amorphous InGaZnO4 of low density (4.75 g/cm³), O atom (neighbours Ga at 1.82 Å (which has 4 O), Zn at 1.98 Å (4 O), In at 2.04 Å (5 O); 2.95 Å from the defect) at interstitial H (charge -1; as H on metal; nearest metals In at 1.8 Å, Ga at 2.8 Å, In at 3.1 Å, In at 3.1 Å and Zn at 3.2 Å) by LAK on r²SCAN geometries (remark: such values missed their lab check; a learned potential made the glass; usually not the lowest form at this charge) → ¹⁷O quadrupolar coupling constant C_Q 3.59 MHz, asymmetry ηQ of the quadrupole coupling tensor 0.86